DFT (PBEsol) predicts that AlInAsP (Pmm2, #25) has a largest As–ligand distance in the first coordination shell of 2.597 Å.